When the Cd₂Mn₃O₈ (110) surface (space group #12) (10.0 Å film) is calculated with HSE06 (remark: not the ground state), the electron affinity is 4.3 eV. When hcp Ni is calculated with r²SCAN, the magnetization M is 0.7 μB per atom. As measured, Ni (fcc, Fm-3m) has a saturation moment per atom of 0.61 μB (298 K). When InGa₃Al₂N₆ (space group #25) is calculated with PBEsol, the Hill shear modulus is 97.20 GPa, the Young's modulus (Voigt–Reuss–Hill average) is 247.3 GPa, the Poisson's ratio from the Hill-averaged bulk and shear moduli is 0.272 and the empirically predicted hardness H_V is 14.68 GPa. We ran HISS on the Pb₅HgTe₆ (010) surface (space group #12) (20.3 Å film) and found that its calculated energy gap is 0.6 eV. We ran SOGGA11 on RbNa₂Au₃Bi₂ (space group #166) and found that its atomic volume is 30 Å^3/atom. We ran PBEsol on Rb₄ZnCdPbSn (space group #8) and found that its speed of sound (shear waves, polycrystal) is 1.211 km s⁻¹ and its Debye characteristic temperature from elastic data is 118.0 K. We ran r²SCAN on Cd(In) in Mg₂InBi (space group #59) (1 in 8) (remark: doubtful: the cells may differ in a second way, such as a distortion that only some of them made, so their differences needn't come from the stated change) and found that its cell length a is 5.334 Å, its b is 7.125 Å, its c-axis lattice parameter is 5.279 Å and its average nearest-neighbor distance at the 12-coordinate dopant site is 3.290 Å. When Nb₂WCN₂ (space group #187) is calculated with r²SCAN, the cell length a is 2.943 Å and the c-axis lattice parameter is 8.661 Å. When Mn₂FePtNi₈ (space group #8) is calculated with PET-OMat-S (machine-learned potential), the atomic volume is 12 Å^3/atom. When the (010) surface of Ta2W4Mo (space group Cm) (9.0 Å film) is calculated with PBEsol, the near-Fermi-level density of states (DOS, window half-width ≈ 0.2 eV) is 0.744 states/eV per atom. When a neutral Sc vacancy in Mg3Sc2Au2Zn (space group P-4m2) (32-atom cell) is calculated with PBEsol, the near-Fermi-level density of states (DOS, window half-width ≈ 0.4 eV) is 0.563 states/eV per atom. When the SnGeSSe (100) surface (space group #59) (8.0 Å film) is calculated with r²SCAN, the electron affinity is 3.8 eV.